When the 193Ir Mössbauer spectrum of rhombohedral BaIrAl2 (R3m) is calculated with DFT-r2SCAN, the QS(Ir) is 4.42 mm/s, the EFG V_zz (Ir) is 28.7 ×10²¹ V/m² and the EFG asymmetry parameter η at the Ir site is 0.00. When the 193Ir Mössbauer spectrum of trigonal RbPtIrO6 (P312) is calculated with DFT-r2SCAN, the QS(Ir) is -6.69 mm/s, the EFG V_zz (Ir) is -43.4 ×10²¹ V/m² and the EFG asymmetry parameter η at the Ir site is 0.00. When the 197Au Mössbauer spectrum of tetragonal ScPdPtAu (I-4m2) is calculated with DFT-r2SCAN, the QS(Au) is -2.49 mm/s, the EFG V_zz (Au) is -23.4 ×10²¹ V/m² and the EFG asymmetry parameter η at the Au site is 0.00. When the 193Ir Mössbauer spectrum of NbMnIrGa (F-43m) is calculated with DFT-r2SCAN, the QS(Ir) is 0.17 mm/s, the EFG V_zz (Ir) is 1.13 ×10²¹ V/m² and the EFG asymmetry parameter η at the Ir site is 0.00. When the 197Au Mössbauer spectrum of SrMgAu2In (I-4m2) is calculated with DFT-r2SCAN, the QS(Au) is 2.10 mm/s, the EFG V_zz (Au) is 17.7 ×10²¹ V/m² and the EFG asymmetry parameter η at the Au site is 0.89. We ran DFT-r2SCAN on the 197Au Mössbauer spectrum of rhombohedral La2Ni15Au2 (R-3m) and found that its QS(Au) is 1.67 mm/s, its EFG V_zz (Au) is 15.8 ×10²¹ V/m² and its EFG asymmetry parameter η at the Au site is 0.00. We ran DFT-r2SCAN on the 193Ir Mössbauer spectrum of monoclinic Hf3IrSi3 (C2/m) and found that its QS(Ir) is 2.30 mm/s, its EFG V_zz (Ir) is 13.7 ×10²¹ V/m² and its EFG asymmetry parameter η at the Ir site is 0.72. When the 193Ir Mössbauer spectrum of tetragonal Mn3Ir (P4/mmm) is calculated with DFT-r2SCAN, the QS(Ir) is 0.13 mm/s, the EFG V_zz (Ir) is 0.82 ×10²¹ V/m² and the EFG asymmetry parameter η at the Ir site is 0.00.